Formula	Symmetry	System	Functional	Remark	Substitution energy E_sub [eV]
Pd₃PtCa₂Si₄	C222	aluminum-for-silicon substitution (Al_Si) (site 3 of 3), 1 in 12	PET-OMAD-S (machine-learned potential)	-	0.19
ordered PbS₀.₄Te₀.₆	C2/m	arsenic-for-tellurium substitution (As_Te) (site 1 of 2), 1 in 9	r2SCAN+SOC	doubtful: it includes the strain energy of another functional's geometry	1.28
Zn₅Mg₂S₇	R3m	cadmium-for-magnesium substitution (Cd_Mg) (site 2 of 2), 1 in 6	DFT-PBEsol	-	1.60
roquesite (copper indium sulfide)	-	vanadium-for-indium substitution, 1 in 8	hybrid DFT (HSE06)	-	-1.12
Ir5Sn7	I4mm	Pt substituting for Ir (9-fold site), 1 in 15	DFT (r2SCAN)	-	-0.34
Mo₃TiS₅Se₃	Cm	indium-for-molybdenum substitution (In_Mo) (site 3 of 3), 1 in 6	rVV10	-	3.10
AlNi₄Ca₂Si₃	C222	antimony-for-silicon substitution (Sb_Si) (4-fold site), 1 in 9	r2SCAN+SOC	-	0.22
Zn₆AgTi	P4/mmm	lithium-for-zinc substitution (Li_Zn) (next to 2 Ag, 2 Ti and 8 Zn), 1 in 24	PET-OMat-S (machine-learned potential)	-	-0.09
In₆Ag₄Au₅	Cm	lead-for-silver substitution (Pb_Ag) (site 3 of 4), 1 in 12	vdW-DF-C09	doubtful: it includes the strain energy of another functional's geometry	-0.37
CuPd₂	I4/mmm	silver-for-copper substitution (Ag_Cu), 1 in 9	DFT (r2SCAN)	-	0.45
InAgSr	P31m	gold-for-silver substitution (Au_Ag) (next to 3 In and 6 Sr), 1 in 9	r2SCAN-L	doubtful: it includes the strain energy of another functional's geometry	-0.93
Nb₆Mg₃O₁₁	P-3m1	silicon-for-oxygen substitution (Si_O) (next to 1 Mg and 3 Nb), 1 in 22	SevenNet-l3i5 (machine-learned potential)	-	6.47